Simulation summary

We ran HSEsol+SOC on Nb$_2$Pd$_3$ [Immm, #71] (+3% uniaxial strain along [010]) and found that its density of states within about 0.2 eV of the Fermi level is 0.580 states/eV per atom. We ran r2SCAN meta-GGA on SrInGe [C2/m] and found that its phonon-limited resistivity at 300 K is 48.0 μΩ cm. We ran HSE06 hybrid DFT on Cu$_4$TiTe$_3$S [Cm, #8] and found that its volume is 22.6 Å³/atom. We ran r2SCAN+D3(BJ) on HfPtSSe$_3$ [P3m1, #156] (+3% biaxial strain in the (0001) plane) and found that its lowest optical phonon at the zone centre (negative if imaginary) is 23.50 cm⁻¹. We ran DFT (PBEsol) on LaSi$_2$Sb [P4/mmm, #123] and found that its highest zone-centre vibration of the computed cell is 235.7 cm⁻¹. We ran DFT (PBEsol) on BaSrCd$_4$In$_2$Ga$_2$ [Amm2, #38] and found that its energy of formation is -0.35 eV/atom. When InSiS$_3$ [P$\bar{3}$1m, #162] (+1% biaxial strain in the (0001) plane) is calculated with rVV10, the theoretical smallest direct gap is 1.621 eV. We ran DFT (PBEsol) on CsBeBr$_3$ [Cmc2$_1$, #36] and found that its volume is 32.8 Å³/atom. We ran HSE06 hybrid DFT on ordered MnSb$_{0.2}$As$_{0.8}$ [Immm, #71] and found that its volume is 19.4 Å³/atom. We ran DFT (PBEsol) on ordered Sc$_{0.5}$Al$_{0.5}$N [P4/mmm, #123] (at 3 GPa) and found that its volume is 9.8 Å³/atom. When InGaAsSb [P4mm, #99] (+0.75% biaxial strain in the (001) plane) is calculated with HISS+SOC, the volume is 25.9 Å³/atom. We ran rVV10 on Hf$_2$SnS$_4$Se$_2$ [Cm, #8] and found that its bulk modulus is 35 GPa. When Cs$_2$KInBr$_4$ [P2/m, #10] (at 6 GPa) is calculated with r2SCAN meta-GGA (remark: without LO-TO splitting), the top optical phonon is 188 cm-1. When TiMoAl$_4$ [Amm2, #38] is calculated with DFT (PBEsol), the bulk modulus is 133 GPa. When Pb$_3$SnSe$_3$Te [R3m, #160] (-3% biaxial strain in the (0001) plane) is calculated with PET-OMat-S (machine-learned potential) (remark: doubtful: the cell's symmetry or starting geometry may have kept it from a lower structure), the energy relative to the unstrained cell is 9.645 meV/atom and the mean in-plane stress, positive in tension is -1.707 GPa. We ran r2SCAN meta-GGA on Na2CaSnSTe3 [Cm] and found that its lattice constant a is 9.177 Å, its lattice constant b is 9.556 Å, its lattice constant c is 8.020 Å, its density is 3.447 g/cm³, its mean distance to the nearest neighbour is 2.665 Å and its β of the conventional cell is 121.9 °.